{"formula": "Rb2LiSc3S6", "sg": "R-3m", "xc": "HSE06", "theoretical E_gap [eV]": 2.62}
{"formula": "Be8Ni9Cr13Sn2O40", "sg": "P-1", "xc": "r²SCAN", "theoretical E_gap [eV]": 0.00}
{"formula": "Mg3(BO3)(CO3)(OH)", "sg": "Cm", "xc": "HSE06", "theoretical E_gap [eV]": 6.66}
{"formula": "AlSi", "sg": "P21/m, No. 11", "case": "no spin", "xc": "r²SCAN", "theoretical E_gap [eV]": 0.00}
{"formula": "HfNi4As4", "sg": "C2/m, No. 12", "xc": "r2SCAN+rVV10", "theoretical E_gap [eV]": 0.00}
{"formula": "FeIr4Al2B", "sg": "Amm2, No. 38", "xc": "r²SCAN", "theoretical E_gap [eV]": 0.00}
{"formula": "TaMo2AlB4", "sg": "Pmmm", "xc": "r²SCAN", "theoretical E_gap [eV]": 0.00}
{"formula": "Sr2YSnN3", "sg": "P21/m, No. 11", "xc": "r²SCAN", "theoretical E_gap [eV]": 0.85}
{"formula": "Li4Al3H3", "sg": "R-3m", "case": "no spin", "xc": "r2SCAN+rVV10", "theoretical E_gap [eV]": 0.00}
{"formula": "Co4(CN2)N3", "sg": "P-4m2, No. 115", "xc": "r²SCAN", "theoretical E_gap [eV]": 0.00}
{"formula": "EuNi3N3", "sg": "P6/mmm, No. 191", "xc": "r²SCAN", "theoretical E_gap [eV]": 0.00}
{"formula": "WO2", "sg": "P63/mmc", "xc": "HSE06", "theoretical E_gap [eV]": 1.68}
{"formula": "NaAlTe2", "sg": "I-42d, No. 122", "xc": "HSE06", "theoretical E_gap [eV]": 3.09}
{"formula": "CrNb2Se4", "sg": "P-3m1, No. 164", "xc": "r2SCAN+rVV10", "theoretical E_gap [eV]": 0.00}
{"formula": "Ru3As2", "sg": "Pm, No. 6", "xc": "r2SCAN+rVV10", "theoretical E_gap [eV]": 0.00}
{"formula": "MgOs2O6", "sg": "R3, No. 146", "xc": "HSE06", "theoretical E_gap [eV]": 1.71}
{"formula": "Li5Ni3N3", "sg": "P-62m, No. 189", "xc": "r²SCAN", "theoretical E_gap [eV]": 0.00}
{"formula": "Zn2SiO4", "sg": "I-42d, No. 122", "xc": "HSE06", "theoretical E_gap [eV]": 4.74, "measured": "Zn2SiO4 (willemite, R-3): band gap 5.4 eV"}
{"formula": "Ca2CuIn", "sg": "P63/m, No. 176", "xc": "r²SCAN", "theoretical E_gap [eV]": 0.00}
{"formula": "Ca2PtHgAs2", "sg": "Pmmn, No. 59", "xc": "r²SCAN", "theoretical E_gap [eV]": 0.00}
{"formula": "Y2MoO5", "sg": "P4/m, No. 83", "xc": "HSE06", "theoretical E_gap [eV]": 1.56}
{"formula": "ordered CaMg0.5Zn0.5AsI", "sg": "P3m1, No. 156", "xc": "HSE06", "theoretical E_gap [eV]": 1.96}
{"formula": "Lu2ZnS4", "sg": "Fd-3m, No. 227", "xc": "HSE06", "theoretical E_gap [eV]": 1.68, "measured": "Lu2ZnS4 (olivine type, Pnma): band gap 3.7 eV"}
{"formula": "Ba2Sr3(BO3)3Cl", "sg": "C2221, No. 20", "xc": "DD-RSH-CAM with spin-orbit coupling", "theoretical E_gap [eV]": 7.68}